Y3Ni7Rh2 (R-3m) was studied in r²SCAN, where its states at the Fermi level per eV per atom of its element (Y 4d) equals 0.44, its states at the Fermi level per eV per atom of its element (Ni 3d) equals 0.72 and its states at the Fermi level per eV per atom of its element (Rh 4d) equals 1.46.
Within r²SCAN, Fe5Co3 (R-3m) is found to have a states at the Fermi level per eV per atom of its element (Fe 3d) of 0.17 and a states at the Fermi level per eV per atom of its element (Co 3d) of 0.16.
Within r²SCAN, LaRh3B2 (P6/mmm) is found to have a states at the Fermi level per eV per atom of its element (La 5d) of 0.34, a states at the Fermi level per eV per atom of its element (La 4f) of 0.093, a states at the Fermi level per eV per atom of its element (Rh 4d) of 0.48 and a states at the Fermi level per eV per atom of its element (B 2p) of 0.37.
Within r²SCAN, TiPS (Immm) is found to have a states at the Fermi level per eV per atom of its element (Ti 3d) of 0.23, a states at the Fermi level per eV per atom of its element (P 3p) of 0.097 and a states at the Fermi level per eV per atom of its element (S 3p) of 0.049.